Calculated properties

Within PBEsol, the rutile phase of TiO2 ((110) film strained 25% of the way to the lattice of RuO2, space group Cmm2, the ideal rutile cell's axes a ≤ b) (remark: the same calculation in r2SCAN+rVV10 missed its lab check; functionals disagree on whether it's polar; the cell is polar, so this may be a frozen ferroelectric's response; its symmetry isn't settled; r2SCAN+rVV10 missed a lab check of how strain shifts anatase's soft mode; undoped rutile TiO2 comes out much too soft) is found to have an a-axis soft-mode frequency of 91 1/cm, a b-axis soft-mode frequency of 91 1/cm, a frequency of the soft mode polarized along c of 89 1/cm, a relative contribution of the soft mode to the lattice dielectric constant along a of 0.61, a fractional soft-mode contribution to ε_ion along b of 0.61 and a soft-mode share of the c-axis lattice permittivity of 0.53.
Within PBEsol, anatase TiO2:Sc,Cl (2 Sc replacing Ti, 2 Cl replacing O, 8-formula-unit cell) (lowest-energy config. found, stress σ = 0, s.g. P1, ideal anatase axes a ≤ b) (remark: the same calculation in r2SCAN+rVV10 missed its lab check) is found to have an a-axis soft-mode frequency of 270 1/cm, a b-axis soft-mode frequency of 140 1/cm, a frequency of the soft mode polarized along c of 315 1/cm, a relative contribution of the soft mode to the lattice dielectric constant along a of 0.41, a fractional soft-mode contribution to ε_ion along b of 0.33 and a soft-mode share of the c-axis lattice permittivity of 0.19.
Within LDA, perovskite SrTiO3 with 1 Bi and 1 Na both substituting for Sr per 4 formula units (min-energy config. found, stress = 0, SG Pm, axes a_pc ≤ b_pc ≤ c_pc) (remark: the same calculation in r2SCAN+rVV10 missed its lab check; the cell is polar, so this may be a frozen ferroelectric's response; omits the quantum motion that keeps real SrTiO3 non-polar) is found to have an a-axis soft-mode frequency of 76 1/cm, a b-axis soft-mode frequency of 82 1/cm, a frequency of the soft mode polarized along c of 76 1/cm, a relative contribution of the soft mode to the lattice dielectric constant along a of 0.21, a fractional soft-mode contribution to ε_ion along b of 0.26 and a soft-mode share of the c-axis lattice permittivity of 0.28.
Within PBEsol, Hf-doped rutile TiO2 (1 Hf replacing Ti in 8 formula units) (coherent (110) epitaxy on MoO2, film symmetry Cm, indexed on the ideal rutile cell with a ≤ b) (remark: the same calculation in r2SCAN+rVV10 missed its lab check; for one orientation of the dopants; the cell is polar, so this may be a frozen ferroelectric's response; r2SCAN+rVV10 missed a lab check of how strain shifts anatase's soft mode; undoped rutile TiO2 comes out much too soft) is found to have an a-axis soft-mode frequency of 163 1/cm, a b-axis soft-mode frequency of 163 1/cm, a frequency of the soft mode polarized along c of 127 1/cm, a relative contribution of the soft mode to the lattice dielectric constant along a of 0.61, a fractional soft-mode contribution to ε_ion along b of 0.61 and a soft-mode share of the c-axis lattice permittivity of 0.13.